- amorphous indium gallium oxide with an atomic In:Ga ratio of 3:1, In atom (neighbours O at 2.08, 2.08, 2.14, 2.18 and 2.29 Å; nearest metal In at 3.11 Å; 3.27 Å from the defect) at an O vacancy with one H 3.2 Å away (charge 0; as H on metal; the missing O was bonded to 4 In; the metals nearest to the vacant site are In at 1.9 Å, In at 2.0 Å, In at 2.4 Å, In at 3.8 Å and In at 3.8 Å): r2SCAN (remark: not checked against measurements; a learned potential made the glass; it may ionize in a larger cell; this method's Ga and In couplings were 30 to 70% too small in two measured radicals; the isotropic part lacks core polarization; this form is never the stable one in HSE06) Fermi contact term for ¹¹⁵In 178 MHz, ¹¹⁵In A-tensor principal value (smallest by absolute value) 174 MHz, ¹¹⁵In A-tensor principal value (middle by absolute value) 175 MHz, strongest principal hyperfine coupling to the indium-115 nucleus 187 MHz
- pristine Rh(111), N atom (in C2H6N; bonded to 2 C, and to 2 Rh of the surface) of the adsorbed product of the step SiMe3(NMe2) → SiMe3* + NMe2*, surface coverage 1.01 nm⁻²: r²SCAN ΔSCF on r²SCAN+rVV10 geometries (remark: its lab check passed, but had no case like this; the product may have lower forms) N 1s binding energy (referenced to the Fermi level, calibrated to one measured line) 398.39 eV
- gaseous SiMe2F2, name: difluorodimethylsilane: binary-encounter-Bethe (BEB) theory on G0W0 levels//ωB97X-D3(BJ) (remark: this method missed its lab check) total electron ionization (EI) cross-section maximum 10.6 Å²
- a free-standing (-101) film of 8 cation layers cut from monoclinic (P21/c) ZrO2, with 5 H2O taken up on each face per 35 Å² cell: r²SCAN+rVV10 (remark: not checked against measurements) surface relaxation of the metal-layer spacing d_1,2 compared with the bulk crystal (first layer outermost, mean of both surfaces) -4.7 %, surface relaxation of the metal-layer spacing d_2,3 compared with the bulk crystal (first layer outermost, mean of both surfaces) 2.6 %, surface relaxation of the metal-layer spacing d_3,4 compared with the bulk crystal (first layer outermost, mean of both surfaces) 0.4 %, surface relaxation of the metal-layer spacing d_4,5 compared with the bulk crystal (first layer outermost, mean of both surfaces) -0.1 %
- dimerized Ge(100)-(2×1) with each dimer atom's dangling bond saturated by one H, ordered monolayer of the alkene C13H24 (Ge-H* + R-CH=CH2 → Ge-CH2CH2R*, R = undec-10-enyl), 3.13 molecules/nm², 1 per cell: optB88-vdW on rev-vdW-DF2 geometries (remark: not checked against measurements) energy change per molecule on reaction of the gas with the uncoated surface (negative if energy is released) -2.60 eV
- a-InGaZnO (In:Ga:Zn = 1:1:4), O atom (bonded to 1 Ga and 2 Zn; 2.91 Å from the defect) at an O vacancy with one H 2.9 Å away (charge -1; as H on metal; the missing O was bonded to 4 Zn; the metals nearest to the vacant site are Zn at 1.1 Å, Zn at 1.6 Å, Zn at 2.2 Å, Zn at 3.2 Å and Zn at 3.3 Å): LAK on r²SCAN geometries (remark: such values missed their lab check; a learned potential made the glass; metals trap two of the electrons, and in HSE06 such forms are almost never as stable as charge +1; includes a lasting rearrangement of the glass) electric quadrupole coupling constant C_Q of the O-17 nucleus -4.51 MHz
- CHCN* → CH* + CN* on Co/Si-terminated CoSi2(110): rev-vdW-DF2 (remark: not checked against measurements) reaction energy with each species adsorbed separately 0.31 eV
- amorphous indium zinc oxide with an atomic In:Zn ratio of 1:3, O atom (bonded to 4 Zn; 3.96 Å from the defect) at an O vacancy (charge 0; the missing O was bonded to 4 Zn; nearest metals Zn at 1.2 Å, Zn at 1.5 Å, Zn at 2.6 Å, Zn at 3.0 Å and Zn at 3.0 Å): LAK on r²SCAN geometries (remark: such values missed their lab check; a learned potential made the glass; it may ionize in a larger cell; includes a lasting rearrangement of the glass) electric quadrupole coupling constant C_Q of the O-17 nucleus -1.57 MHz
- interstitial F atom in the vicinity of the a-Al2O3/a-InGaZn4O7 interface, interface 1, 7.0 Å inside the a-InGaZn4O7, the +1 charge state binding to 1 In and 1 Zn, the -1 state to 1 In and 1 Zn: HISS (remark: one site in one model; a metastable level in HSE06; involves a charge at which the stack's own anions bond to each other; the same calculation in HSE06 missed its lab check) +1/0 CTL referenced to the VBM of amorphous InGaZn4O7 2.23 eV
- ordered Hf0.5Zr0.5O2 [No. 7], W–Ga defect pair (W_Hf–Ga_Hf), polar orthorhombic phase, Hf and Zr in alternate (001) planes, charge 0, spin 1/2, about C1 symmetry, nucleus: Zr with 7 O at 2.06 to 2.27 Å, 3.39 Å from the atom with the most spin: HSE06 Voronoi spin population of the atom 0.007 electrons, PAW-sphere s spin population of the atom 0.002 electrons, integrated d spin density inside the atomic PAW sphere 0.005 electrons
- the a fault with a vector of about [0.65 -0.62 0.57], which began as the antiphase boundary on (2 3 1) with displacement vector 1/2[1 -1 1] in CsCl-type OsAl: r2SCAN (remark: it slid to another displacement vector as it relaxed) maximum interstitial hole radius, hole centre to nearest atom centre 1.81 angstrom
- ligand redistribution ReF6(g) + BCl3(g) → ReClF5(g) + BCl2F(g): r²SCAN-D4//ωB97X-D3(BJ) (remark: not checked against measurements; strong spin-orbit coupling is left out) enthalpy change from reactants to products at 298 K -53.5 kJ mol⁻¹